Calculated properties

ordered Ge0.125Si0.875 (space group I-42m, no. 121) by HSE06@PBE → theoretical band gap 1.04 eV
Ag2ZnGeS2Se2 (space group Fmm2, no. 42), fixed Ag2CdGeS2Se2 cell by evGW0@r2SCAN → theoretical band gap 0.88 eV